According to the RPA on formation and cohesion (on r2SCAN's orbitals), yttrium silver oxide (YAgO2) [No. 194] has a cohesive energy E_coh from ACFDT-RPA of 5.48 eV/atom and an energy of formation from the elements within the RPA of -2.50 eV/atom.
According to the RPA on formation and cohesion (on r2SCAN's orbitals), intermetallic CoGa4Al [No. 140] has a cohesive energy E_coh from ACFDT-RPA of 3.24 eV/atom.
At the the RPA on formation and cohesion (on r2SCAN's orbitals) level, strontium hafnium ruthenium oxide (Sr2HfRuO6) [No. 87] shows a cohesive energy E_coh from ACFDT-RPA of 5.86 eV/atom and an energy of formation from the elements within the RPA of -2.79 eV/atom.
At the the RPA on formation and cohesion (on r2SCAN's orbitals) level, silver copper gallium selenide (AgCuGa2Se4) [No. 82] shows a cohesive energy E_coh from ACFDT-RPA of 3.18 eV/atom and an energy of formation from the elements within the RPA of -0.56 eV/atom.
At the the RPA on formation and cohesion (on r2SCAN's orbitals) level, zirconium osmium carbide (Zr5Os3C) [No. 123] shows a cohesive energy E_coh from ACFDT-RPA of 7.57 eV/atom.
At the the RPA on formation and cohesion (on r2SCAN's orbitals) level, D019 SnFe3 shows a cohesive energy E_coh from ACFDT-RPA of 3.98 eV/atom.